NbB2 [P6/mmm], vacancy-mediated Re diffusion, substitutional on the Nb site, paired with V_Nb | RPBE on r2SCAN geometries (remark: the same calculation in r2SCAN missed its lab check) | Ea for diffusion at constant cv: 4.77 eV
Ru2Al3 [I4/mmm], vacancy-mediated Sc diffusion, substitutional on the Al site, paired with V_Al | r2SCAN (remark: this method missed its lab check; an upper bound) | Ea for diffusion at constant cv: 1.23 eV
ZrSi2 [Cmcm], vacancy-mediated Na diffusion, on Si's site, paired with a Si vacancy, axes c < a < b | RPBE on r2SCAN geometries (remark: the same calculation in r2SCAN missed its lab check) | Ea for diffusion at constant cv: 1.11 eV
Ni2Si [Pnma], vacancy-mediated Nb diffusion, substitutional on the Ni site, paired with a Ni vacancy, b < a < c setting | PBEsol on r2SCAN geometries (remark: the same calculation in r2SCAN missed its lab check) | Ea for diffusion at constant cv: 1.54 eV
MoN [Pnma], Ge migration by the vacancy mechanism, on Mo's site, paired with a vacancy of Mo, axes b < c < a | optB86b-vdW on r2SCAN geometries (remark: the same calculation in r2SCAN missed its lab check; the perfect host can distort, which makes this less sure; a structure wasn't relaxed in its final electronic state) | Ea for diffusion at constant cv: 2.09 eV
RuSi [Pm-3m], vacancy-mediated Sn diffusion, begun from Sn on an Ru site and an Ru vacancy, lowest pair configuration with Sn relocated to an Si site | r2SCAN (remark: this method missed its lab check; may not be converged with the cell's size; an upper bound) | Ea for diffusion at constant cv: 2.75 eV
Mo3Al [Pm-3n], Mn migration by the vacancy mechanism, on Mo's site, paired with a vacancy of Mo | r2SCAN (remark: this method missed its lab check; an upper bound) | Ea for diffusion at constant cv: 2.96 eV
ZrC [Fm-3m], vacancy-mediated Si diffusion, substitutional on the Zr site, paired with V_Zr | optB86b-vdW on r2SCAN geometries (remark: the same calculation in r2SCAN missed its lab check; a lower path may be missing) | Ea for diffusion at constant cv: 1.97 eV
TaB2 [P6/mmm], Si migration by the vacancy mechanism, on Ta's site, paired with a vacancy of Ta | optB86b-vdW on r2SCAN geometries (remark: the same calculation in r2SCAN missed its lab check; an upper bound) | Ea for diffusion at constant cv: 3.79 eV
NbN [P-6m2], vacancy-mediated Au diffusion, substitutional on the Nb site, paired with V_Nb | RPBE on r2SCAN geometries (remark: the same calculation in r2SCAN missed its lab check) | Ea for diffusion at constant cv: 2.15 eV
Nb4N3 [I4/mmm], Ag migration by the vacancy mechanism, on Nb's site, paired with a vacancy of Nb | optB86b-vdW on r2SCAN geometries (remark: the same calculation in r2SCAN missed its lab check) | Ea for diffusion at constant cv: 3.15 eV
Ti5Si3 [P63/mcm], vacancy-mediated In diffusion, substitutional on the Ti site, paired with V_Ti | RPBE on r2SCAN geometries (remark: the same calculation in r2SCAN missed its lab check; an upper bound) | Ea for diffusion at constant cv: 2.22 eV
IrSi [Pnma], vacancy-mediated Pt diffusion, substitutional on the Si site, paired with a Si vacancy, b < a < c setting | PBEsol on r2SCAN geometries (remark: the same calculation in r2SCAN missed its lab check; an upper bound) | Ea for diffusion at constant cv: 0.39 eV
Nb2N [P-31m], vacancy-mediated In diffusion, substitutional on the Nb site, paired with V_Nb | RPBE on r2SCAN geometries (remark: the same calculation in r2SCAN missed its lab check) | Ea for diffusion at constant cv: 2.84 eV
RhAl [Pm-3m], vacancy-mediated Cr diffusion, substitutional on the Al site, paired with V_Al | PBEsol on r2SCAN geometries (remark: the same calculation in r2SCAN missed its lab check) | Ea for diffusion at constant cv: 3.04 eV
TaN [P-62m], vacancy-mediated Pt diffusion, substitutional on the Ta site, paired with V_Ta | PBEsol on r2SCAN geometries (remark: the same calculation in r2SCAN missed its lab check; may not be converged with the cell's size) | Ea for diffusion at constant cv: 3.68 eV
NbSi2 [P6222], Os migration by the vacancy mechanism, on Nb's site, paired with a vacancy of Nb | PBEsol on r2SCAN geometries (remark: the same calculation in r2SCAN missed its lab check; an upper bound) | Ea for diffusion at constant cv: 4.83 eV
HfN [Fm-3m], Sb migration by the vacancy mechanism, on Hf's site, paired with a vacancy of Hf | PBEsol on r2SCAN geometries (remark: the same calculation in r2SCAN missed its lab check) | Ea for diffusion at constant cv: 4.55 eV
TaC [Fm-3m], vacancy-mediated Sn diffusion, substitutional on the Ta site, paired with V_Ta | r2SCAN (remark: this method missed its lab check) | Ea for diffusion at constant cv: 5.07 eV
Ta2AlC [P63/mmc], Os migration by the vacancy mechanism, on Al's site, paired with a vacancy of Al | optB86b-vdW on r2SCAN geometries (remark: the same calculation in r2SCAN missed its lab check) | Ea for diffusion at constant cv: 1.03 eV
Ni2Al3 [P-3m1], vacancy-mediated Ta diffusion, substitutional on the Ni site, paired with V_Ni | optB86b-vdW on r2SCAN geometries (remark: the same calculation in r2SCAN missed its lab check; may not be converged with the cell's size; an upper bound) | Ea for diffusion at constant cv: 0.87 eV
Ta2C [P-3m1], vacancy-mediated Hf diffusion, substitutional on the Ta site, paired with V_Ta | r2SCAN (remark: this method missed its lab check) | Ea for diffusion at constant cv: 3.30 eV
MoC [P-6m2], Li migration by the vacancy mechanism, on Mo's site, paired with a vacancy of Mo | PBEsol on r2SCAN geometries (remark: the same calculation in r2SCAN missed its lab check) | Ea for diffusion at constant cv: 2.24 eV
OsAl [Pm-3m], Ti migration by the vacancy mechanism, starting from Ti on Os's site and a vacancy of Os, whose lowest pair has Ti moved to Al's site | optB86b-vdW on r2SCAN geometries (remark: the same calculation in r2SCAN missed its lab check; an upper bound) | Ea for diffusion at constant cv: 2.59 eV